Calculations on GaAlNP [P3m1] with DFT-PBEsol yield a volume of 15.5 A^3/atom.
With DFT-PBEsol, we obtain for Ca2AlTaO6 [P4/mmm] a calculated band gap of 1.63 eV.
With DFT-HSE06, we obtain for Ge3HfO8 [P2/m] a calculated lowest direct bandgap of 3.402 eV.
Calculations on NbTaAl10 [P312] with vdW-DF-cx yield a volume of 16.1 A^3/atom.
Calculations on Cd2SnGeO6 [R3] with DFT-r2SCAN yield a calculated band gap of 1.17 eV.
Calculations on Ga5AlN2P4 [Cm] (-1% uniaxial strain along [010]) with DFT-PBEsol (remark: doubtful: the gap is so narrow that the bands may be inverted) yield a harmonic average of the effective mass of holes over crystal directions of 0.250 m_0.
Calculations on Lu2CrGa8 [P4/mmm] with DFT-PBE yield a magnetic moment per atom of 0.00 Bohr magnetons per atom.
With DFT-PBE, we obtain for Mg2ZrO4 [Imma] (uniaxially strained by +3% along [010], zero transverse strain) a calculated band gap of 3.95 eV.
Calculations on InAl2As3 [P3m1] (using the GaAl2As3 cell parameters) with PET-MAD-S 1.6 (machine-learned potential) yield a shear modulus (VRH average) of 33.49 GPa, a VRH-averaged elastic modulus E of 88.99 GPa, a single-crystal elastic constant C11 of 137.7 GPa, a single-crystal elastic constant C12 of 63.66 GPa, a single-crystal elastic constant C13 of 55.96 GPa and a single-crystal elastic constant C33 of 153.0 GPa.
With PW91, we obtain for MgHgSe2 [P3m1] (uniaxial [1-100] strain of -2.25%) a volume of 28.6 A^3/atom.
With MACE-MPA-0 (machine-learned potential), we obtain for Ru2CoCu [Pmmm] (+3% biaxial strain in (001), no Poisson relaxation) a strain energy Es of 32.89 meV/atom and an average in-plane stress (σxx + σyy)/2 (tensile > 0) of 12.49 GPa.
With GFN1-xTB (tight binding), we obtain for SnSi6C3 [Cm] (+3.6% shear strain between [100] and [010]) an average DOS within approximately ±0.2 eV of the Fermi level of 0.248 states/eV per atom.
Calculations on CuGaOTe [P3m1] (P = 4.5 GPa) with DFT-PBE yield a volume of 18.3 A^3/atom.
Calculations on Na2AgI3 [P-3m1] with DFT-PBEsol (remark: without LO-TO splitting) yield an ω_max(Γ) of 179 1/cm.
With DFT-PBE, we obtain for MgZrAs2 [R-3m] an enthalpy of formation of -0.78 eV atom⁻¹.
Calculations on Fe2PtCo [Pmmm] with MACE-MPA-0 (machine-learned potential) yield a lowest optical phonon frequency at Γ (imaginary shown as negative) of 115.5 1/cm.